## Ba2CuWO6 (I4/mmm)
r²SCAN+U with independent particles and r²SCAN+U's gap, at 589 nm results
birefringence at 589 nm (if below the direct band gap): 0.454
refractive index at 589 nm (for photon energies below the direct gap): 2.60